Calculated properties

Crystal; Space group; Case; Theory; Remark; Result
CsRbPb2Bi2; Imm2; (010) facet, 10.5 Å thick layer; r2SCAN; -; electron affinity 2.99 eV
Sn2S3Te; Pmc21; sheet, 2-layer-thick film; TM; -; density of states within about 0.2 eV of the Fermi level 0.107 states/eV per atom
NbMnCoGa; F-43m; (110) facet, 6.2 Å thick layer; MACE-MPA-0 (machine-learned potential); -; surface energy 1.75 J/m2
Y2RuNi3Ga4; P-4m2; tin atom occupying a gallium lattice site (Sn_Ga) (site 2 of 3), substituted fraction x = 1/16; PBEsol; -; density of states within about 0.4 eV of the Fermi level 0.596 states/eV per atom
Ca2BiSbO6; R-3; -; PBEsol; -; "shear modulus (Hill average) 59.91 GPa; Young's modulus (Hill average) 155.1 GPa; elastic constant C11 235.7 GPa; elastic constant C12 108.1 GPa"
VPt12Au3; P4/mmm; neutral O interstitial, 32-atom cell; LDA; -; density of states within about 0.4 eV of the Fermi level 1.066 states/eV per atom
PdAl4Si; R-3m; -; PET-OMat-S (machine-learned potential); -; formation energy -0.31 eV/atom
Sc4RuAg; P4/mmm; osmium atom occupying a ruthenium lattice site (Os_Ru), substituted fraction x = 1/4; r2SCAN; -; "lattice constant a 3.247 Å; lattice constant c 11.89 Å; mean distance from the doped site to its 8 nearest neighbours 2.750 Å; change in volume per atom 0.200 %"
Ca2LaIn9; P4/mmm; strontium atom occupying a calcium lattice site (Sr_Ca), substituted fraction x = 1/4; r2SCAN; -; density of states within about 0.4 eV of the Fermi level 0.479 states/eV per atom
Pb4S2SeTe; R-3m; (10-10) facet, 5.0 Å thick layer; AM05; doubtful: it includes the strain energy of another functional's geometry; surface energy 0.31 J/m2
LiP; P21/c; tin atom occupying a phosphorus lattice site (Sn_P) (4-fold site), substituted fraction x = 1/32; LDA; doubtful: it includes the strain energy of another functional's geometry; substitution energy 1.35 eV
NH4At; P-43m; -; HSE06; -; calculated smallest direct gap 3.515 eV
Hf2VS3Se3; Cm; sheet, 1 ML; LDA; doubtful: it includes the strain energy of another functional's geometry; formation energy -1.20 eV/atom
Mn3Ga; -; (10-10) film, about 9 Å thick, with Zn for the outermost Ga; HSE06; doubtful: the cells may be in different spin or electronic states, so their differences needn't come from the stated change; net magnetic moment 2.23 μB/atom
CuSe2Cl; P21/c; -; r2SCAN+D3(BJ); -; mean spacing of the layers 5.047 Å
La5NS4; R-3m; (11-20) facet, 6.0 Å thick layer; PBEsol; -; density of states within about 0.2 eV of the Fermi level 0.497 states/eV per atom